DFT results

gaseous Ir(SiH3)2Cl3 was studied in PW6B95-D3(BJ)//ωB97X-D3(BJ) (remark: a species has a lower, rearranged form; strong spin-orbit coupling is left out), where its singlet–triplet energy difference (triplet minus singlet) equals 28.4 kJ mol⁻¹.
A complex of a Nb-for-Zr substitution and a Cl-for-O substitution (Nb_Zr–Cl_O) in m-zirconia (charge -1, spin 1/2, on the O site with 3 Zr at a mean 2.09 Å, about C1 symmetry, nucleus: Cl with 1 Nb at 2.39 Å, 2 Zr at 2.45 to 2.61 Å and 3 O at 2.64 to 2.72 Å, part of the defect, 2.39 Å from the atom with the most spin) was studied in r²SCAN on HSE06 geometries, where its quadrupolar coupling constant CQ of chlorine-35 equals 11.1 MHz and its Voronoi spin population of the atom equals 0.027 electrons.
the reaction Br₂ + Cd(OH)(TeH)(H₂O)₂ → TeHBr + CdBr(OH)(H₂O)₂ in aqueous solution (pure water as a continuum only, non-dissociated solutes at 1 mol/L) was studied in PBE0-D3(BJ)/SMD//B3LYP-D4 (remark: checked against only a few measurements), where its G(products) − G(reactants) at 25 °C equals -147.1 kJ mol⁻¹.
Within HSE06 on r²SCAN geometries, cleavage along the (110) plane of barium stannate in Pm3̄m (cubic perovskite, a cut that splits one atomic plane's atoms between the two sides, O outermost on both sides) (remark: not checked against measurements; may depend on the slab's thickness) is found to have a relaxed work of separation W_sep in the 1×1 surface cell (both surfaces combined) of 2.62 J m-2.